Calculated properties

formula; space group; case; theory; surface energy σ [J/m²]
rock-salt ZrN; Fm-3m; (001) surface, 9.2 Å film; PBE; 1.41